Simulation summary

crystal  space group  functional  incompressibility [GPa]  observed
YPt7Sb2  I4/mmm  r2SCAN  175  -
FeVMoO<sub>7</sub>  P-1  r²SCAN+U  77  -
Ti<sub>2</sub>CdC MAX phase  -  PBEsol  127  -
Cu<sub>3</sub>Ga  I4/mmm  r2SCAN  149  -
Ag<sub>4</sub>CdIn  F-43m  r2SCAN  78  -
Fe<sub>8</sub>Ni  I4/mmm  r2SCAN  185  -
Ba<sub>2</sub>OTe  P4/nmm  r2SCAN  38  -
GaAlN2  P3m1  r2SCAN  204  -
Na<sub>3</sub>BaGe<sub>3</sub>  C2/m  r2SCAN  23  -
SiAsS  P-1  r²SCAN+D4  23  -
CuIn<sub>3</sub>Sb<sub>2</sub>Te<sub>2</sub>  P-4m2  r2SCAN  46  -
Co<sub>3</sub>PtTe<sub>8</sub>  C2/m  r²SCAN+rVV10  53  -
Ag<sub>4</sub>Au<sub>5</sub>Ga<sub>2</sub>  Pbam  r2SCAN  118  -
Ga2AlN3  Cmc21  r2SCAN  202  -
thallium(I) phosphate  P6<sub>3</sub>  r²SCAN+rVV10  20  -
Li3V4O12  P1  r2SCAN  72  -
ErHPo  P-6m2  r2SCAN  70  -
LiBaCu<sub>4</sub>V<sub>3</sub>O<sub>13</sub>  P2<sub>1</sub>/m  r²SCAN+U  95  -
Sr<sub>4</sub>BiNTe  I4mm  r²SCAN+rVV10  42  -
Ca<sub>4</sub>IrO<sub>6</sub>  R-3c  r2SCAN  121  -
BiInTeO<sub>6</sub>  P-31c  r2SCAN  138  -
CaV<sub>4</sub>Se<sub>8</sub>  F-43m  r2SCAN  52  -
Fe<sub>7</sub>Al<sub>3</sub>  C2/m  r2SCAN  151  -
thorium dioxide  Fm-3m  r²SCAN+rVV10  205  bulk modulus = 193 GPa (fluorite, single crystal, from stiffness constants)